ordered InP₀.₅Sb₀.₅ [P4̄m2, #115]; MACE-MPA-0 (machine-learned potential); compression modulus 49 GPa
Hf₂Zr₂TiS₁₀ [R3̄m, #166]; SevenNet-l3i5 (machine-learned potential); compression modulus 103 GPa
WMoS₂Se₂ [P6̄m2, #187]; GFN1-xTB (tight binding); compression modulus 54 GPa
Li₂CdSiSe₄ [I4̄, #82]; MACE-MPA-0 (machine-learned potential); compression modulus 32 GPa
Ge5SiN8 [R-3m]; MACE-MPA-0 (machine-learned potential); compression modulus 206 GPa
ordered Sn₀.₂₅Si₀.₇₅ [Fmm2, #42], on the lattice of GeSi3; GFN1-xTB (tight binding); compression modulus 105 GPa
PtCu₂Al₆ [P3̄m1, #164]; PET-OMat-S (machine-learned potential); compression modulus 102 GPa
CuAu-ordered Ga₀.₅Al₀.₅As [P4̄m2, #115]; GFN1-xTB (tight binding); compression modulus 62 GPa